crystal & space group & system & theory & remark & result \\
\hline
WRh$_{3}$ & C2/m, No. 12 & - & DFT-LDA & - & density of states within about 0.4 eV of the Fermi level 0.747 states/eV per atom \\
ScPdAg & I4mm, No. 107 & - & DFT (PBEsol) & - & formation energy -0.60 eV/atom \\
TiSiC$_{2}$ & Pmc2$_{1}$, No. 26 & - & WC & - & calculated smallest direct gap 0.640 eV \\
LaInO & P4/nmm & neutral In-on-La antisite, 24-atom cell & HSE06 hybrid DFT & - & density of states within about 0.4 eV of the Fermi level 0.307 states/eV per atom \\
ordered V$_{2}$Al$_{2.5}$Ga$_{0.5}$ & P$\bar{1}$, No. 2 & - & PET-MAD-S 1.6 (machine-learned potential) & - & volume 14.4 Å³/atom \\
Sn4Hg2Se3Te3 & Pm & - & r2SCAN meta-GGA & - & mean electron effective mass 0.17 m_e \\
Ba2Ag4Zn3Ga & P-4m2 & neutral Ag vacancy (site 1 of 3), 30-atom cell & HSE12s & - & density of states within about 0.4 eV of the Fermi level 0.482 states/eV per atom \\
ordered Hf$_{1.5}$Ti$_{0.5}$NiSi$_{2}$ & Amm2, No. 38 & - & MS-B86bl & - & volume 15.1 Å³/atom \\
Ag$_{2}$Te$_{2}$Se & P$\bar{1}$, No. 2 & Mn atom occupying an Ag lattice site (next to 3 Ag and 5 Te), 1 in every 12 substituted & r2SCAN meta-GGA & doubtful: the moment doesn't fit the electron count, so bands are partly filled on this k-mesh & net spin moment of the cell 4.223 μB; largest spin moment on one atom 4.164 μB \\
CsRb$_{2}$Cr$_{3}$Se$_{6}$ & Cm, No. 8 & - & r²SCAN+rVV10 & - & net magnetic moment 0.75 μB/atom \\
Co$_{4}$NiSi$_{10}$ & I4/mmm, No. 139 & - & DFT (PBEsol) & - & density of states within about 0.4 eV of the Fermi level 0.296 states/eV per atom; shear modulus (Hill average) 81.13 GPa; Young's modulus (Hill average) 213.2 GPa; elastic constant C11 314.8 GPa; elastic constant C12 103.1 GPa; elastic constant C13 155.2 GPa \\
(101)-oriented BaSc$_{4}$Al$_{5}$ surface & P4/mmm, No. 123 & film thickness 13.6 Å & r²SCAN+rVV10 & - & density of states within about 0.2 eV of the Fermi level 0.631 states/eV per atom \\
Ba$_{3}$Pt$_{3}$Ga & P$\bar{1}$, No. 2 & Sr atom occupying a Ba lattice site (next to 2 Ga and 6 Pt), 1 in every 12 substituted & BEEF-vdW & - & density of states within about 0.4 eV of the Fermi level 0.453 states/eV per atom \\
WTiMo2Te8 & P1 & neutral Ti-on-Mo antisite (site 1 of 2), 24-atom cell, from the pure elements & HSE06 hybrid DFT & doubtful: it includes the strain energy of another functional's geometry & formation energy -0.57 eV \\
bct In & - & substitutional Bi atom, 1 in every 32 substituted & r²SCAN+SOC & - & density of states within about 0.4 eV of the Fermi level 0.397 states/eV per atom \\
Ba$_{2}$AuSe & Cmcm, No. 63 & - & DFT (PBEsol) & - & formation energy -1.33 eV/atom \\